Calculated properties

Crystal; System; Functional; Remark; Result
Si(100)-(2×1) with the dangling bond of each dimer atom saturated by H; "band of the bend of CH bonded to two C (the 6th highest in wavenumber of 9 such; one mode per cell) at the reacting site after the step Si-H* + SiPh(OMe)3 → Si-SiPh(OMe)2* + MeOH, 1.2 nm² surface cell"; PBEsol; "not checked against measurements; the product may have lower forms"; IIR per cell (E ⊥ surface) 0.0 km/mol
one carbon atom introduced into the amorphous W64B20N16 structure; in one cell, at the most stable site, with nearby atoms B 1.63, W 2.22, W 2.23, W 2.28, W 2.32, W 2.33, W 2.33 Å away; r2SCAN; "a most stable site has a host atom moved to another place, and a lower one may have been missed; a learned potential made the glass"; "q_Bader(C) -1.73 e; rough estimate of the partial volume of carbon 1.5 Å³; max. displacement u_max of the host atoms (reached by B) 4.28 Å"
amorphous multicomponent oxide with In, Ga and Zn cations in a mole ratio of 3:1:1; "O atom (bonded to 2 In and 2 Ga; 3.81 Å from the defect) at interstitial H (charge +1; as a hydroxyl; nearest metals In at 2.6 Å, Ga at 2.7 Å, In at 2.7 Å, In at 2.8 Å and In at 2.8 Å)"; HSE06 on r²SCAN geometries; "such values missed their lab check; a learned potential made the glass; the sign means little, as η is near 1"; ¹⁷O quadrupole coupling constant (C_Q) -2.05 MHz
a-In-Zn-O (cation ratio In:Zn = 1:3); "O atom (neighbours Zn at 2.06 Å (which has 3 O), In at 2.12 Å (5 O), In at 2.17 Å (5 O), In at 2.33 Å (6 O); 2.72 Å from the defect) at an O vacancy (charge 0; the missing O was bonded to 1 In and 3 Zn; nearest metals Zn at 1.6 Å, Zn at 1.8 Å, Zn at 1.8 Å, In at 2.6 Å and Zn at 3.1 Å)"; LAK with a full core hole on r²SCAN geometries; "such values missed their lab check; a learned potential made the glass"; "ΔE_onset (O K-edge XAS, relative to the same atom without the defect) -0.40 eV; O K-edge NEXAFS centroid shift referenced to the same atom without the defect 0.01 eV"